Simulation summary

r2SCAN run on LuTa3O9 (P21/m), -2.25% biaxial strain in the (100) plane, other dimensions held finished: nearest-neighbor distance averaged over all atoms = 1.945 Å, distance from lutetium to the closest atom in its first coordination shell = 2.250 Å, maximum first-shell Lu–neighbour separation r_max = 2.472 Å
LDA run on orthorhombic PtGe, [001]–[010] shear strain: +4.5% finished: nearest-neighbor distance averaged over all atoms = 2.476 Å, distance from germanium to the closest atom in its first coordination shell = 2.476 Å, maximum first-shell Ge–neighbour separation r_max = 2.656 Å
PBEsol run on GaBNP (P3m1), on the lattice of AlBNP finished: nearest-neighbor distance averaged over all atoms = 1.762 Å, average distance from the Ga site to its 3 nearest neighbors = 1.949 Å
PBEsol run on t-HfO2, [001]–[100] shear strain: +1.5% finished: nearest-neighbor distance averaged over all atoms = 2.056 Å, distance from hafnium to the closest atom in its first coordination shell = 2.055 Å, maximum first-shell Hf–neighbour separation r_max = 2.059 Å